First-principles data

Q: What does DFT (r2SCAN) give for Sn replacing Ga (Sn_Ga) (site 2 of 3) in Al1 Au3 Ca2 Ga4 (space group C222) (1-in-12 replacement)?
A: The substitution energy is 0.29 eV.

Task: estimate the hybrid DFT (HSE06) result for Ba2CdAsBi (space group Cmc21).
Answer: calculated smallest direct gap 0.399 eV

Task: estimate the r2SCAN+D3(BJ) result for a neutral Ga vacancy defect (Vac_Ga) (site 4 of 4) in Al3 Ga4 N7 (space group Cm) (28-atom simulation cell, with respect to the elemental phases).
Answer: defect formation energy 7.66 eV

Task: estimate the DFT (r2SCAN) result for Zr replacing La (Zr_La) in Ga3 La2 Sn1 Zn4 (space group C222) (1-in-6 replacement).
Answer: density of states within about 0.4 eV of the Fermi level 0.259 states/eV per atom